First-principles data

formula  symmetry  system  theory  remark  result
AuCu3-type Sn3Y(111)  -  slab thickness = 5.4 Å  LDA  doubtful  density of states within about 0.2 eV of the Fermi level 0.572 states/eV per atom
trigonal Ga3Pt2(0001)  P-3m1  slab thickness = 15.6 Å  PBEsol  -  calculated band gap 0.0 eV
monoclinic AlGaInBN4  Pm  -  r2SCAN  doubtful: it includes the strain energy of another functional's geometry  formation energy -0.6 eV per atom
monoclinic AlGaS3(010)  Cm  slab thickness = 3.6 Å  PET-MAD-S 1.6 (machine-learned potential)  -  surface energy 0.4 J/m²
orthorhombic RuTiO4  Cmmm  -  AM05  -  magnetic moment 0.2 μB per atom
hexagonal CuIr  P-6m2  -  MACE-MPA-0 (machine-learned potential)  without LO-TO splitting  highest zone-center phonon 215 cm⁻¹
CrTiCl6  -  nanosheet  LDA  -  ionization energy 5.4 eV
monoclinic AlIn2ScN4  P2/m  -  MACE-MPA-0 (machine-learned potential)  -  shear modulus (Hill average) 106.4 GPa; Young's modulus (Hill average) 269.2 GPa; Poisson's ratio (Hill average) 0.265; longitudinal speed of sound in a polycrystal 7.188 km/s; transverse speed of sound in a polycrystal 4.065 km/s; elastic Debye temperature 595.9 K
rock-salt ZrN  Fm-3m  (001) surface, 11.5 Å film  PET-OMat-S (machine-learned potential)  -  surface energy 1.2 J/m²
hexagonal GaInSSe  P-6m2  point defect Ge_Ga, substituted fraction x = 1/8  PBE+D3(BJ)  doubtful: the moment doesn't fit the electron count, so bands are partly filled on this k-mesh  calculated widest gap near the Fermi level 0.220 eV; calculated gap between filled and empty levels 0.000 eV
monoclinic ZrHfSc4Ba2O12  Pm  -  PBE  doubtful: it includes the strain energy of another functional's geometry  formation energy -3.3 eV per atom
cubic Laves phase Ir2Y  -  neutral point defect Vac_Y, supercell of 24 atoms  r2SCAN  -  mean outward shift of the defect site's first shell of neighbours -0.045 Å; largest shift of a host atom 0.390 Å
monoclinic GaCuI4  C2/m  -  PET-OMat-S+D3(BJ) (machine-learned potential)  -  shear modulus (Hill average) 11.83 GPa; Young's modulus (Hill average) 30.26 GPa; Poisson's ratio (Hill average) 0.279
CuSe  P4/nmm  sheet, 3 layers  rev-vdW-DF2  -  density of states within about 0.2 eV of the Fermi level 0.721 states/eV per atom
trigonal Sc2YF9  P-3m1  -  PBE  -  shear modulus (Hill average) 35.83 GPa; Young's modulus (Hill average) 93.92 GPa; highest zone-centre vibration of the computed cell 607.9 cm⁻¹; energy of mixing from ScF3 and YF3 in the Pm-3m structure 0.031 meV/atom; Poisson's ratio (Hill average) 0.311; longitudinal speed of sound in a polycrystal 6.985 km/s
L10 CuNi(110)  -  slab thickness = 13.8 Å  PBEsol  doubtful  density of states within about 0.2 eV of the Fermi level 1.258 states/eV per atom